Computed values

When YHf2Ta in Pmm2 (-2.4% equibiaxial strain in (001), other strain components zero) is calculated with DFT-PBE, the electronic density of states near the Fermi level (within about 0.2 eV) is 0.992 states/eV per atom and the average of the two in-plane principal stresses (tension taken as positive) is -6.229 GPa. We ran DFT-r2SCAN on ScAl2P3 in P-6m2 and found that its electronic density of states near the Fermi level (within about 0.2 eV) is 0.138 states/eV per atom. We ran WC on ReRhPdSn in F-43m (pressurized to 15 GPa) and found that its electronic density of states near the Fermi level (within about 0.2 eV) is 1.067 states/eV per atom and its mean Fermi speed is 2.597 10⁵ m/s. We ran PW91 on VW in Cmmm and found that its electronic density of states near the Fermi level (within about 0.2 eV) is 0.905 states/eV per atom and its mean Fermi speed is 4.928 10⁵ m/s. We ran MS2 on Cd3GeS4 in R3m and found that its electronic density of states near the Fermi level (within about 0.2 eV) is 0.078 states/eV per atom. When B2 RuZr in Pm-3m is calculated with DFT-PBEsol, the electronic density of states near the Fermi level (within about 0.2 eV) is 0.298 states/eV per atom and the mean Fermi speed is 6.332 10⁵ m/s. We ran DFT-PBEsol on L12 MgAg3 in Pm-3m (+0.5% biaxial strain parallel to (001)) and found that its electronic density of states near the Fermi level (within about 0.2 eV) is 0.285 states/eV per atom, its mean Fermi speed is 12.56 10⁵ m/s, its E_strained − E_unstrained is 0.374 meV/atom and its average of the two in-plane principal stresses (tension taken as positive) is 0.620 GPa. When ordered Sn0.25Ge0.75 in P3m1 is calculated with DFT-PBE, the electronic density of states near the Fermi level (within about 0.2 eV) is 0.083 states/eV per atom. We ran DFT-r2SCAN on PtCu5 in P-3m1 and found that its electronic density of states near the Fermi level (within about 0.2 eV) is 0.314 states/eV per atom. When TaRuRhCo in Pmmm (at 7.5 GPa) is calculated with DFT (LDA), the electronic density of states near the Fermi level (within about 0.2 eV) is 0.926 states/eV per atom and the mean Fermi speed is 3.817 10⁵ m/s. When L11 NiCu in R-3m (-2.4% biaxial strain in the (0001) plane) is calculated with DFT-PBEsol (remark: doubtful), the electronic density of states near the Fermi level (within about 0.2 eV) is 0.792 states/eV per atom. When niobium phosphide (NbP) in P-6m2 (-0.75% biaxial strain parallel to (10-10)) is calculated with DFT-PBEsol, the electronic density of states near the Fermi level (within about 0.2 eV) is 0.294 states/eV per atom, the mean Fermi speed is 3.135 10⁵ m/s, the E_strained − E_unstrained is 2.326 meV/atom and the average of the two in-plane principal stresses (tension taken as positive) is -2.850 GPa.